{"formula": "gas-phase reaction GeMe3(NH2) → GeMe3 + NH2", "xc": "r²SCAN-D4//PBE0-D3(BJ)", "remark": "not checked against measurements", "DH_298 (bond dissociation enthalpy) [kJ/mol]": 348.6}
{"formula": "gas-phase reaction WCl4(OiPr)2 → WCl4(OiPr) + OiPr", "xc": "ωB97M(2)//PBE0-D3(BJ)", "remark": "not checked against measurements", "DH_298 (bond dissociation enthalpy) [kJ/mol]": 304.6}
{"formula": "gas-phase reaction TeMeCl → TeMe + Cl", "xc": "CCSD(T)//PBE0-D3(BJ)", "remark": "spin-orbit coupling is treated only roughly", "DH_298 (bond dissociation enthalpy) [kJ/mol]": 250.2}
{"formula": "gas-phase reaction Pt(CO)3(NMe3) → Pt(CO)2(NMe3) + CO", "xc": "ωB97M(2)//PBE0-D3(BJ)", "remark": "not checked against measurements", "DH_298 (bond dissociation enthalpy) [kJ/mol]": 64.1}
{"formula": "the gas-phase reaction Fe(OAc)3 → Fe(OAc)2 + OAc", "xc": "ωB97M-V//PBE0-D3(BJ)", "remark": "not checked against measurements", "DH_298 (bond dissociation enthalpy) [kJ/mol]": 276.6, "Gibbs free energy of reaction at 298 K and 1 bar [kJ/mol]": 221, "Gibbs free energy of reaction at 500 K and 1 bar [kJ/mol]": 182, "Gibbs free energy of reaction at 700 K and 1 bar [kJ/mol]": 144}
{"formula": "gas-phase reaction NiCl2(PMe3)2 → NiCl(PMe3)2 + Cl", "xc": "ωB97M-V//PBE0-D3(BJ)", "remark": "a ground state's spin is unsure", "DH_298 (bond dissociation enthalpy) [kJ/mol]": 329.4, "Gibbs free energy of reaction at 298 K and 1 bar [kJ/mol]": 280, "Gibbs free energy of reaction at 500 K and 1 bar [kJ/mol]": 247, "Gibbs free energy of reaction at 700 K and 1 bar [kJ/mol]": 216}
{"formula": "gas-phase reaction Si(nPr)(OMe)3 → Si(nPr)(OMe)2 + OMe", "xc": "ωB97M-V//PBE0-D3(BJ)", "remark": "not checked against measurements", "DH_298 (bond dissociation enthalpy) [kJ/mol]": 510.9, "Gibbs free energy of reaction at 298 K and 1 bar [kJ/mol]": 457, "Gibbs free energy of reaction at 500 K and 1 bar [kJ/mol]": 419, "Gibbs free energy of reaction at 700 K and 1 bar [kJ/mol]": 381}
{"formula": "gas-phase reaction ZrCp2F2 → ZrCp2F + F", "xc": "PBE0-D3(BJ)", "remark": "not checked against measurements", "DH_298 (bond dissociation enthalpy) [kJ/mol]": 561.6, "reaction entropy at 298 K and 1 bar [J/(mol K)]": 155}